First-principles data

We ran DFT (r2SCAN) on La3Ag2Sn (Cmmm) and found that its magnetisation is 0.052 T and its spin polarisation at Fermi level is 27 %.
When Cu2PdTe2Se (C2/m) is calculated with DFT (r2SCAN), the resistivity times mean free path along worst axis is 193 ×10⁻¹⁶ Ω m².